DFT results

Compound & Symmetry & Case & Functional & Remark & Result \\
\hline
indium phosphide & - & Sb-on-In substitution, μ_tot(q = +2) = 0 μB, μ_tot(q = +1) = 1 μB & DD-r2SCAN + one-dimensional multiphonon theory with HSE06 coupling & from an extrapolated curve; such values missed their lab check badly, and real capture can be far faster & direct NMP electron capture cross section, 300 K, charge state +2 3e-14 cm² \\
gallium nitride & - & interstitial F paired with a vacant Ga site, μ_tot(q = -1) = 1 μB, μ_tot(q = -2) = 0 μB & r2SCAN + one-dimensional multiphonon theory with HSE06 coupling & the spin is unsure; from an extrapolated curve; other routes probably dominate; such values missed their lab check badly, and real capture can be far faster & direct multiphonon hole capture cross-section at 300 K, charge state -2 6e-21 cm² \\
beta-Si3N4 & P63/m & B on Si's site next to C on Si's site, net spin 1 μB at charge 0 and 0 μB at charge -1, in a metastable form at charge 0 & HSE06 + one-dimensional multiphonon theory & the pair isn't bound at some charges; from an extrapolated curve; near or past the s-wave limit, so it only shows fast capture; such values missed their lab check badly, and real capture can be far faster & direct multiphonon hole capture cross-section at 300 K, charge state -1 2.8e-13 cm²; direct multiphonon hole capture cross-section at 150 K, charge state -1 5.7e-13 cm²; direct multiphonon hole capture cross-section at 450 K, charge state -1 1.9e-13 cm²; direct multiphonon rate coefficient for hole capture at T = 300 K into the defect with initial charge q = -1 3.3e-06 cm³/s; E_a(σ_p) near 300 K, q = -1 before capture -0.03 eV \\
4H-silicon carbide & - & C self-interstitial paired with a Mg-on-Si substitution, at the k site of the Si sublattice, magnetization 0 μB (charge state +2) and 1 μB (charge state +1), metastable geometry in charge state +2 & r2SCAN + one-dimensional multiphonon theory with HSE06 coupling & it has rearranged away from the named sites; the same atoms are lower as another defect; such values missed their lab check badly, and real capture can be far faster & direct multiphonon hole capture cross-section at 300 K, charge state +1 6.6e-19 cm² \\
HfO2 & Pca21 & Mg on Hf's site, net spin 1 μB at charge +1 and 0 μB at charge 0, in a metastable form at charge 0 & DD-r2SCAN + one-dimensional multiphonon theory with HSE06 coupling & the same atoms are lower as another defect; the carrier changes its orbital on the way; from an extrapolated curve; near or past the s-wave limit, so it only shows fast capture; such values missed their lab check badly, and real capture can be far faster & direct multiphonon hole capture cross-section at 300 K, charge state 0 5.5e-14 cm² \\
θ-alumina & C2/m & N-on-O substitution, O site, CN = 4 (Al), d_avg = 1.93 Å, M = 1 μB (q = 0), 0 μB (q = -1), metastable at q = 0 & r2SCAN + one-dimensional multiphonon theory with HSE06 coupling & from an extrapolated curve; near or past the s-wave limit, so it only shows fast capture; such values missed their lab check badly, and real capture can be far faster & direct multiphonon hole capture cross-section at 300 K, charge state -1 3.3e-13 cm² \\
Si2N2O & Cmc21 & Sb on Si's site, net spin 1 μB at charge -2 and 0 μB at charge -3, in a metastable form at charge -2 & r2SCAN + one-dimensional multiphonon theory with HSE06 coupling & one charge is never the lowest (negative U); the same atoms are lower as another defect; the repulsion is overstated; such values missed their lab check badly, and real capture can be far faster & direct NMP electron capture cross section, 300 K, charge state -2 6.2e-21 cm² \\
HZO & Pc & Rh-on-Hf substitution, spin-polarized, total moment 1 μB at charge state -2 and 0 μB at charge state -3, not the lowest-energy structure but a metastable one at charge state -3 & HISS + one-dimensional multiphonon theory with HSE06 coupling & a lower electronic state was found; one vibration describes it poorly; such values missed their lab check badly, and real capture can be far faster & direct NMP electron capture cross section, 300 K, charge state -2 2.7e-18 cm² \\